Simulation summary

With r2SCAN, we obtain for TbPd3Au4 in P4222 (remark: 4f moments left out) a net magnetization of 0.00 μ_B/atom.